DFT results

Ga2Ni6Sc3 [Im-3m] by r2SCAN meta-GGA -> states at the Fermi level 0.57 per eV per atom
CaCuMg14O16 [Pmmm] by r2SCAN+U -> electrons per atom (filled shells, Cu 3d) 9.2, band centre from the valence band top (filled shells, Cu 3d) -3.70 eV, electrons per atom (filled shells, O 2p) 5.5, band centre from the valence band top (filled shells, O 2p) -2.87 eV